First-principles data

TiRuV<sub>2</sub>O<sub>6</sub> [R3] was studied in LDA, where its near-Fermi-level density of states (DOS, window half-width ≈ 0.4 eV) equals 0.617 states/eV per atom, its spin polarization P close to the Fermi level equals 48.33 % and its maximum site-projected spin moment equals 1.605 Bohr magnetons.